Calculated properties

Bi1 O3 Y1 (space group R3c, No. 161) by DFT (r2SCAN) -> bulk modulus B0 48 GPa
Ga2 Ge1 Se2 Si1 (space group R3m, No. 160) by r2SCAN+rVV10 -> bulk modulus B0 39 GPa